Computed values

[r2SCAN+rVV10] monoclinic LiAg3Ru2O6 in C2/m, monoclinic: DOS near EF (about ±0.4 eV) = 0.223 states/eV per atom, DOS spin polarization near EF = -98.79 %, largest local spin magnetic moment μ_spin = 1.317 μ_B
[vdW-DF2] V2GaC MAX phase, Ag_Ga, 1 of 8 replaced: DOS near EF (about ±0.4 eV) = 0.700 states/eV per atom
[GAM] A15 Nb3Sn: DOS near EF (about ±0.4 eV) = 1.172 states/eV per atom
[r2SCAN+rVV10] hexagonal TiTaAlC in P-6m2, hexagonal: DOS near EF (about ±0.4 eV) = 0.318 states/eV per atom
[HSE06] monoclinic Ca2Cu7Al3 in P2/m, monoclinic, neutral Al_Cu (site 1 of 5), 24-atom host supercell: DOS near EF (about ±0.4 eV) = 0.345 states/eV per atom
[PBEsol] monoclinic Pd3NiGe4 in Pm, monoclinic, As_Ge (next to 2 Ge, 2 Ni and 4 Pd), 1 of 16 replaced: DOS near EF (about ±0.4 eV) = 0.318 states/eV per atom
[PBEsol] orthorhombic ordered W0.5Mo0.5Ge2 in Cmmm, orthorhombic, neutral V_W, 36-atom host supercell: DOS near EF (about ±0.4 eV) = 0.222 states/eV per atom
[r2SCAN+D3(BJ)] monoclinic TaSnS4 in P21/m, monoclinic: DOS near EF (about ±0.4 eV) = 0.251 states/eV per atom
[vdW-DF2] orthorhombic Ca2Zn4GeSi3 in C222, orthorhombic, In_Si (5-fold site), 1 of 9 replaced: DOS near EF (about ±0.4 eV) = 0.221 states/eV per atom
[HSE06] C49 HfSi2: DOS near EF (about ±0.4 eV) = 0.226 states/eV per atom
[HSE06] orthorhombic La2Rh3AuSb4 in C222, orthorhombic: DOS near EF (about ±0.4 eV) = 0.333 states/eV per atom
[r2SCAN+D3(BJ)-ATM] tetragonal ordered Si0.5Sn0.5 in I-4m2, tetragonal, Ga_Sn (next to 4 Sn), 1 of 25 replaced: DOS near EF (about ±0.4 eV) = 0.109 states/eV per atom
[SG4] tetragonal CaRh2Ge2 in P4/nmm, tetragonal, neutral V_Rh (5-fold site), 30-atom host supercell: DOS near EF (about ±0.4 eV) = 0.450 states/eV per atom
[SCAN+rVV10] monoclinic La3Cu2Zn7 in C2/m, monoclinic: DOS near EF (about ±0.4 eV) = 0.545 states/eV per atom
[r2SCAN+SOC] orthorhombic Mg2Pt5Sb in Pbam, orthorhombic, neutral V_Mg, 32-atom host supercell: DOS near EF (about ±0.4 eV) = 0.309 states/eV per atom
[PBEsol] tetragonal ordered W0.75Mo0.25Si2 in P4/mmm, tetragonal, Ti_Mo, 1 of 4 replaced: DOS near EF (about ±0.4 eV) = 0.180 states/eV per atom